1. cubic K2CdZnF6 [#225]: MS2 V/N 15.1 Å^3/atom